Computed values

Formula; Case; Functional; Remark; Result
Ge(100)-(2×1), with one OH and one H on each dimer, and every OH on the same side of the row; "C atom (in C2H6Ga; bonded to 3 H and Ga; one of 2 alike) of the adsorbed product of the step O-H* + GaMe3 → O-GaMe2* + CH4, coverage 0.78 per nm²"; r2SCAN on r2SCAN+rVV10 geometries; the product may have lower forms; "atoms-in-molecules (AIM) charge on C in the ground state -0.34 e; final-state Bader charge of C, including the core-hole charge -1.19 e; increase in the adsorbate's Bader electron population with the core hole (an overestimate of the charge transfer) 0.13; CLS_max − CLS_min for C 1s over like atoms (initial state) 0.06 eV"
pristine TiN (100) facet; "C atom (bonded to 3 H and N; one of 4 alike) of intact adsorbed Hf(NEtMe)4, adsorbed at a surface density of 0.56 × 10¹⁴ per cm²"; r2SCAN on r2SCAN+rVV10 geometries; -; "atoms-in-molecules (AIM) charge on C in the ground state 0.26 e; CLS_max − CLS_min for C 1s over like atoms (initial state) 0.60 eV"
ZrO2(001) (monoclinic, fluorinated, bridging F: 7.5 nm⁻²); "C atom (in C3H9Si; bonded to 3 H and Si; C-Si 1.86 Å; one of 2 alike) of reacted SiMe3Cl (split into C3H9Si (on O) and Cl (on Zr)), adsorbed at a surface density of 0.93 × 10¹⁴ per cm²"; r2SCAN on r2SCAN+rVV10 geometries; other products may be lower; "atoms-in-molecules (AIM) charge on C in the ground state -0.73 e; final-state Bader charge of C, including the core-hole charge -1.42 e; increase in the adsorbate's Bader electron population with the core hole (an overestimate of the charge transfer) 0.13"
hydroxylated (-111) facet of m-HfO2 bearing 2.3 terminal and 2.3 bridging OH groups plus 2.3 adsorbed H2O per nm²; "C atom (in C4F5; bonded to 2 F and C) of reacted hexafluorobutadiene (split into F (on Hf) and C4F5 (on O)), adsorbed at a surface density of 0.76 × 10¹⁴ per cm²"; r2SCAN on r2SCAN+rVV10 geometries; other products may be lower; atoms-in-molecules (AIM) charge on C in the ground state 1.03 e
bare Rh(111) slab; C atom (bonded to 3 C, and to Rh of the surface) of intact adsorbed Pt(MeCp)Me3, adsorbed at a surface density of 1.01 × 10¹⁴ per cm²; r2SCAN on r2SCAN+rVV10 geometries; partly dissociated, with a bond stretched by over 18%; "atoms-in-molecules (AIM) charge on C in the ground state -0.07 e; final-state Bader charge of C, including the core-hole charge -1.01 e; increase in the adsorbate's Bader electron population with the core hole (an overestimate of the charge transfer) 0.96"
diamond(111), with one H on each top C atom; "surface C atom (bonded to 3 C, and to Si of the adsorbate; 0.1 Å above the adsorbate-free surface's top heavy atom) beside the adsorbed product of the step C-H* + SiMe3(NMe2) → C-SiMe3* + HNMe2, coverage 1.14 per nm²"; r2SCAN on r2SCAN+rVV10 geometries; the product may have lower forms; "atoms-in-molecules (AIM) charge on C in the ground state -0.60 e; final-state Bader charge of C, including the core-hole charge -1.22 e"
bare Co(0001) slab; "C atom (in CH3; bonded to 3 H, and to 3 Co of the surface) of reacted AlHMe2 (split into CH3Al (on Co), H (on Co) and CH3 (on Co)), adsorbed at a surface density of 1.19 × 10¹⁴ per cm²"; r2SCAN on r2SCAN+rVV10 geometries; other products may be lower; "atoms-in-molecules (AIM) charge on C in the ground state -0.45 e; final-state Bader charge of C, including the core-hole charge -1.24 e; increase in the adsorbate's Bader electron population with the core hole (an overestimate of the charge transfer) 0.64"
CH3/Si(111) (1 ML, atop); "surface C atom (bonded to 3 H, and to C of the adsorbate; 0.9 Å above the adsorbate-free surface's top heavy atom) beside reacted CF2 (turned into C2H3F2 (with CH3 from the slab, on Si)), adsorbed at a surface density of 0.87 × 10¹⁴ per cm²"; r2SCAN on r2SCAN+rVV10 geometries; other products may be lower; "atoms-in-molecules (AIM) charge on C in the ground state 0.00 e; final-state Bader charge of C, including the core-hole charge -1.15 e"
hydroxylated wurtzite ZnO(10-10), with 3.0 terminal OH, 3.0 bridging OH and 3.0 H2O per nm²; "C atom (in C2H3O2; bonded to 2 O and C) of reacted acetic acid (split into C2H3O2 (on Zn) and H (on O)), coverage 0.75 per nm²"; r2SCAN on r2SCAN+rVV10 geometries; other products may be lower; atoms-in-molecules (AIM) charge on C in the ground state 1.67 e
bare h-La2O3(0001); "C atom (bonded to 3 H and Si; one of 3 alike) of intact adsorbed SiMe3Cl, adsorbed at a surface density of 0.83 × 10¹⁴ per cm²"; r2SCAN on r2SCAN+rVV10 geometries; "at best metastable, as a reacted form is lower; a little less sure, as it converged slowly"; "final-state Bader charge of C, including the core-hole charge -1.42 e; increase in the adsorbate's Bader electron population with the core hole (an overestimate of the charge transfer) 0.10"
4H-SiC; Cu substitutional on Si (CuSi), 4H polytype, charge -3, on the Si site with 4 C at 1.89 to 1.90 Å, atom: C with 3 Si at 1.80 Å and 1 Cu at 2.04 Å, 2.0 Å from the defect; r2SCAN; -; "QTAIM atomic charge of C in the ground state -2.64 e; defect-induced change in the Bader charge on carbon 0.13 e"
bare amorphous Al2O3; "C atom (in C2H5; bonded to 2 H and C, and to Al of the surface) of reacted ZnEt2 (split into C2H5Zn (on O) and C2H5 (on Al)), coverage 0.90 per nm²"; r2SCAN on r2SCAN+rVV10 geometries; "one small patch, and a learned potential made the glass; other products may be lower"; "atoms-in-molecules (AIM) charge on C in the ground state -0.57 e; final-state Bader charge of C, including the core-hole charge -1.32 e; increase in the adsorbate's Bader electron population with the core hole (an overestimate of the charge transfer) 0.18"
amorphous SiO2 with surface densities of 2.1 OSi(CH3)3 and 2.1 OH per nm²; "C atom (in C4H8O; bonded to 2 H and 2 C; one of 2 alike) of reacted butanal (turned into C5H11O (with CH3 from the slab, on Si)), adsorbed at a surface density of 0.69 × 10¹⁴ per cm²"; r2SCAN on r2SCAN+rVV10 geometries; "one small patch, and a learned potential made the glass; the surface is metastable, as it has a lower form; other products may be lower"; "atoms-in-molecules (AIM) charge on C in the ground state 0.00 e; final-state Bader charge of C, including the core-hole charge -1.07 e; increase in the adsorbate's Bader electron population with the core hole (an overestimate of the charge transfer) 0.23; CLS_max − CLS_min for C 1s over like atoms (initial state) 0.19 eV"
bare Cu(111); "C atom (bonded to 2 H, N and C; one of 4 alike) of intact adsorbed SiH2(NEt2)2, coverage 0.67 per nm²"; r2SCAN on r2SCAN+rVV10 geometries; -; "atoms-in-molecules (AIM) charge on C in the ground state 0.38 e; final-state Bader charge of C, including the core-hole charge -0.74 e; increase in the adsorbate's Bader electron population with the core hole (an overestimate of the charge transfer) 0.47; CLS_max − CLS_min for C 1s over like atoms (initial state) 0.30 eV"
monoclinic HfO2(001) between TaN(001) electrodes; "added C atom (bonded to 1 Ta at 1.95 Å and 3 Hf at 2.19 to 2.37 Å; 2.2 Å into the monoclinic HfO2(001) from the electrode's outer plane) at C on O's site (2.2 Å into the monoclinic HfO2(001) from the electrode's outer plane) in a stack"; r2SCAN; "one small model of the interface; the stack has a lower, rebuilt form"; "carbon net charge from Bader partitioning of the ground-state density -1.89 e; occupancy gain of the atom carrying the core hole (states within about ±1 eV of E_F) 0.00"
clean (010) surface of β-Ga2O3; "C atom (in C3H9Si; bonded to 3 H and Si; one of 3 alike) of reacted SiMe3Cl (split into C3H9Si (on O) and Cl (on Ga)), adsorbed at a surface density of 0.73 × 10¹⁴ per cm²"; r2SCAN on r2SCAN+rVV10 geometries; "the surface is metastable, as it has a lower form; other products may be lower"; "atoms-in-molecules (AIM) charge on C in the ground state -0.74 e; final-state Bader charge of C, including the core-hole charge -1.42 e; increase in the adsorbate's Bader electron population with the core hole (an overestimate of the charge transfer) 0.13; CLS_max − CLS_min for C 1s over like atoms (initial state) 0.27 eV"